NaLi2Sc3F12 in P3 by r2SCAN -> incompressibility 105 GPa
ScCrP in Pnma, no spin by r2SCAN -> incompressibility 146 GPa
GdMg4Cu2Au2 in I4/mmm by r2SCAN -> incompressibility 71 GPa
Rb5Au3S4 in C2 by r2SCAN+rVV10 -> incompressibility 17 GPa
NiMn(HF2)2F2 in P21/c by r2SCAN+U -> incompressibility 23 GPa
Nd2HgO4 in C2/m by r2SCAN+rVV10 -> incompressibility 113 GPa
RbHgScF6 in Amm2 by r2SCAN+rVV10 -> incompressibility 45 GPa
Ba2MnIrO6 in Fm-3m by r2SCAN+U -> incompressibility 132 GPa
RbAuSeS in Cmmm by r2SCAN+rVV10 -> incompressibility 29 GPa
LiAgO2 in P21/m by r2SCAN+rVV10 -> incompressibility 66 GPa
RuBeGe in Pnma by r2SCAN -> incompressibility 189 GPa
Cr4FeB3 in I4/mcm by r2SCAN -> incompressibility 259 GPa